1. ScHf(CN2)2N (Cc, #9): r2SCAN+rVV10 crystal density 5.25 g/cm³, energy relative to competing phases 178 meV atom⁻¹, cohesive energy per atom 6.48 eV/atom
2. LuCu7O12 (Im-3, #204): r2SCAN+U max. atomic moment 0.88 Bohr magnetons, Js 0.00 T, spin polarization ratio at the Fermi energy (absolute value) 0.00 %, E(lowest non-FM order) − E(FM) -157 meV per magnetic atom
3. Y3Rh2Ge (Cmcm, #63): r2SCAN volume 21.8 Å³ per atom
4. In2CrO3 (C2/m, #12): r2SCAN+U formation energy from the elements -1.55 eV/atom
5. V4MnFe2 (C2/m): r2SCAN shear modulus of elasticity 73 GPa, Young's modulus 183 GPa
6. SrRh5Ge3 (P6_3/m, #176), non-spin-polarized: r2SCAN crystal density 9.31 g/cm³, cohesive energy per atom 5.17 eV/atom, density of states at the Fermi level 0.465 per eV per atom
7. Ag2SiO3 (Cmc2_1, #36): HSE06 calculated band gap Eg 1.71 eV
8. ScNbN2 (P63/mmc), no spin: r2SCAN crystal density 6.38 g/cm³, cohesive energy per atom 6.88 eV/atom
9. ScPd4Ga3 (R3, #146): r2SCAN formation energy from the elements -0.78 eV/atom
10. NiGe4 (I4/mmm, #139): r2SCAN volume 17.6 Å³ per atom
11. Ac2NI3 (C2/m): HSE06 calculated lowest direct bandgap 2.42 eV
12. Mn4NiIrAs (P4/mmm, #123): r2SCAN spin polarisation of the current along its most favourable direction 6 %, largest altermagnetic splitting between spin-up and spin-down bands 1.37 eV, average altermagnetic spin splitting 0.324 eV, energy by which the lowest altermagnetic ordering is favored over its best non-AM competitor 5.8 meV per magnetic atom
13. Mn3NiSi4 (P2_1, #4), double counting: fixed, bands: r2scan, kelvin: 600: r2SCAN+DMFT at 600 K with a fixed double counting magnetic-ion contribution to the states at the poorer edge of the DMFT gap (0 if there is no gap or a wide band sets it) 0.00 %
14. Cu5C2S (I4/mmm, #139): r2SCAN crystal density 6.06 g/cm³, energy relative to competing phases 445 meV atom⁻¹, cohesive energy per atom 4.35 eV/atom, density of states at the Fermi level 0.36 per eV per atom
15. TaMnSi2 (Cmcm): r2SCAN max. atomic moment 2.53 Bohr magnetons, Js 0.00 T, spin polarization ratio at the Fermi energy (absolute value) 0.00 %, E(lowest non-FM order) − E(FM) -31 meV per magnetic atom
16. Ba2O(O2) (I4_1/amd, #141): r2SCAN crystal density 5.80 g/cm³, energy relative to competing phases 5 meV atom⁻¹, cohesive energy per atom 4.87 eV/atom
17. PmP2O6Br (P-1): r2SCAN+rVV10 crystal density 4.52 g/cm³, energy relative to competing phases 21 meV atom⁻¹
18. NiBeSi (Pnma, #62): r2SCAN shear modulus of elasticity 97 GPa, Young's modulus 247 GPa
19. InPaO4 (P2/c): DD-r2SCANH with spin-orbit coupling lowest direct band-to-band transition energy minus band gap in DD-r2SCANH 0.18 eV
20. ZrRuF8 (P-1), no spin: r2SCAN+rVV10 crystal density 4.47 g/cm³, cohesive energy per atom 4.88 eV/atom, density of states at the Fermi level 0.917 per eV per atom
21. Ni2RhIn3(010) surface (Cmmm, #65), non-spin-polarized: r2SCAN surface energy σ 1.27 J/m2
22. YFe2Ge2 (I4/mmm): r2SCAN compression modulus 113 GPa
23. Fe2Ga4Al (P4/mbm, #127): r2SCAN shear modulus of elasticity 53 GPa, Young's modulus 136 GPa
24. InIrO (P-3, #147): r2SCAN volume 14.3 Å³ per atom